With r²SCAN+rVV10, we obtain for polar o-ZrO2 with 6.25% of the cations replaced by Ba and 3.12% of the O sites left vacant as compensation ((111) film, -2% epitaxial strain, one Zr30Ba2O62 SQS supercell) a mean bond length at Ba sites of 2.597 Å.